Calculated properties

[rev-vdW-DF2] α-cristobalite SiO2(101) with 4.9 single silanols per nm², band of the bend of OH bonded to Si (mixed with the Si-O stretch of OH bonded to Si; motion of the slab's own bonds; one mode per cell) at the reacting site before the step O-H* + Hf(MeCp)2Me(OMe) → O-Hf(MeCp)2(OMe)* + CH4, 1.6 nm² cell (remark: such values missed their lab check in r2SCAN+rVV10): ω_harm = 976 1/cm